Calculated properties

Formula  Space group  System  Theory  Remark  Result
α-V2O5  Pmmn  (010) surface, 5.8 Å film  PET-OMat-S+D3(BJ) (machine-learned potential)  -  specific surface energy 0.84 J/m^2
SnMoS4  Cm  sheet, 2 layers  LDA  -  WF 6.05 eV
CaHfIrZn(110)  F-43m, cubic  9.4 Å slab  PBEsol  -  mean density of states in a window of roughly ±0.2 eV centred on EF 0.931 states/eV per atom
rock-salt InN  Fm-3m  (001) surface, 9.3 Å film  PBEsol  -  mean density of states in a window of roughly ±0.2 eV centred on EF 0.167 states/eV per atom
Cd2SSe(11-20)  P3m1, trigonal  8.4 Å slab  optB86b-vdW  doubtful: it includes the strain energy of another functional's geometry  specific surface energy 0.42 J/m^2
wurtzite cadmium(II) telluride(10-10)  -  12.1 Å slab  PET-MAD-S 1.6 (machine-learned potential)  -  specific surface energy 0.25 J/m^2
WMoO4  P-6m2, hexagonal  neutral oxygen vacancy (next to 3 W), calculated in a cell of 24 atoms  PBE+D3(BJ)  -  avg. 1NN radial relaxation around the defect (+ outward, − inward) -0.015 Å; largest displacement magnitude among host-lattice atoms 0.018 Å
CoNiCuPd  Pmm2, orthorhombic  -  LDA  -  net spin moment 0.63 μB per atom
Fe2Ni3(100)  C2/m, monoclinic  3.5 Å slab  r2SCAN  -  WF 4.60 eV
Mg2SnGeO6  R3, rhombohedral  -  PBEsol  -  εs 12.1
PbSbAsO6(11-20)  P312, trigonal  5.2 Å slab  r2SCAN  -  calculated E_gap 3.23 eV
GeSi2N4(010)  P2_1/m, monoclinic  4.4 Å slab  HSE06@PBE  -  electron affinity 4.94 eV